a-SiC<sub>2.826</sub>N<sub>0.522</sub> (density 2.592 g/cm³) / r2SCAN+rVV10 (remark: a learned potential made the glass) / Young's modulus 254 GPa / average coordination number Z 3.37 / mean nearest-neighbour bond distance 1.662 Å / formation energy E<sub>f</sub> 0.225 eV/atom / hydrostatic pressure P -1.1 GPa
amorphous Ga25Si15Se32S28 / r2SCAN with HSE06's shift (remark: a learned potential made the glass) / n(1550 nm) 2.319
a-La<sub>22</sub>Ti<sub>9.2</sub>Zr<sub>3.7</sub>Ta<sub>1.8</sub>O<sub>63.3</sub> / r2SCAN+rVV10 (remark: a learned potential made the glass) / ρ 5.799 g/cc / Young's modulus 86.3 GPa / mean coordination of the cations 6.48 / mean nearest-neighbour bond distance 2.319 Å / formation energy E<sub>f</sub> -3.65 eV/atom
a-Si<sub>0.4</sub>C<sub>0.3</sub>N<sub>0.3</sub>:H (50 at.% H, density 2.166 g/cm³) / r2SCAN+rVV10 (remark: a learned potential made the glass) / Young's modulus 108 GPa / mean nearest-neighbour bond distance 1.781 Å / formation energy E<sub>f</sub> -0.311 eV/atom / hydrostatic pressure P 9.0 GPa
amorphous Si63La37 oxynitride with 60% N / DFT-r2SCAN (remark: a learned potential made the glass) / static dielectric constant ε<sub>0</sub> 15.5
a-Zn<sub>23.3</sub>Ge<sub>8.9</sub>W<sub>6.6</sub>O<sub>61.1</sub> / r2SCAN with HSE06's shift (remark: a learned potential made the glass) / calculated band gap energy by the Tauc method 3.82 eV / n(633 nm) 1.898
a-(Si<sub>0.88</sub>Zr<sub>0.12</sub>)O<sub>2</sub> / DFT-r2SCAN (remark: a learned potential made the glass) / static dielectric constant ε<sub>0</sub> 4.52
amorphous La50Zr36Sc14 oxide / DFT-r2SCAN (remark: a learned potential made the glass) / static dielectric constant ε<sub>0</sub> 24.7
amorphous Si50La35B15 oxynitride with 30% N / DFT-r2SCAN (remark: a learned potential made the glass) / static dielectric constant ε<sub>0</sub> 13.4
amorphous silicon-carbon-oxygen-hydrogen (15 at.% Si, 25 at.% C, 10 at.% O and 50 at.% H, density 1.944 g/cm³) / r2SCAN+rVV10 (remark: a learned potential made the glass) / Young's modulus 78.6 GPa / mean nearest-neighbour bond distance 1.759 Å / formation energy E<sub>f</sub> -0.536 eV/atom / hydrostatic pressure P 5.0 GPa
a-Si<sub>23.9</sub>K<sub>12.8</sub>Na<sub>6</sub>O<sub>57.3</sub> / r2SCAN+rVV10 (remark: a learned potential made the glass) / ρ 2.338 g/cc / Young's modulus 44.0 GPa / mean coordination of the cations 4.90 / mean nearest-neighbour bond distance 2.229 Å / formation energy E<sub>f</sub> -2.75 eV/atom
amorphous copper-silicon alloy (73 at.% Cu and 27 at.% Si) / DFT-r2SCAN (remark: a learned potential made the glass) / ρ 7.335 g/cc / average coordination number Z 11.7 / mean nearest-neighbour bond distance 2.542 Å / formation energy E<sub>f</sub> 0.0177 eV/atom
a-Al<sub>15.3</sub>La<sub>13.6</sub>Si<sub>6.2</sub>Ta<sub>2.6</sub>O<sub>62.3</sub> / DFT-HSE06 (remark: a learned potential made the glass) / calculated E<sub>gap</sub> (incl. tail states) 5.50 eV
a-Ge<sub>3</sub>PSe<sub>6</sub> / r2SCAN with HSE06's shift (remark: a learned potential made the glass; this method failed a lab check: Tauc gap, between like materials) / calculated band gap energy by the Tauc method 1.49 eV
a-Si<sub>18.9</sub>K<sub>9.8</sub>P<sub>6.8</sub>Mg<sub>2.3</sub>O<sub>62.1</sub> / r2SCAN+rVV10 (remark: a learned potential made the glass) / ρ 2.361 g/cc / Young's modulus 43.6 GPa / mean coordination of the cations 4.85 / mean nearest-neighbour bond distance 2.122 Å / formation energy E<sub>f</sub> -2.76 eV/atom
a-Zn<sub>25.8</sub>Ge<sub>11.2</sub>Al<sub>6</sub>O<sub>57.1</sub> / r2SCAN+rVV10 (remark: a learned potential made the glass) / ρ 4.904 g/cc / Young's modulus 91.6 GPa / mean coordination of the cations 4.38 / mean nearest-neighbour bond distance 1.910 Å / formation energy E<sub>f</sub> -1.89 eV/atom